Simulation summary

BaCdPt in P4/nmm, +2.4% (001) biaxial strain | OFR2 | calculated bandgap: 0.00 eV
Zr2TiVS8 in P-3m1 | r²SCANh (remark: doubtful: the k-points may have missed a band edge, or a crossing of bands) | calculated bandgap: 0.19 eV
MgCu2SiTe4 in Amm2 | PBEsol | calculated bandgap: 0.00 eV
CaMgTi4O10 in Amm2, [001] axis strained uniaxially by +0.5% | HSE06 | calculated bandgap: 4.65 eV
PbVF6 in R-3 | r²SCAN | calculated bandgap: 0.00 eV
Ba2Fe2OSe2H2 in I4/mmm | OFR2 | calculated bandgap: 0.00 eV
SrPbSn2O6 in I-42m | DD-r²SCANH | calculated bandgap: 3.68 eV
NiTaF6 in I4/mmm | HSEsol (remark: doubtful) | calculated bandgap: 0.97 eV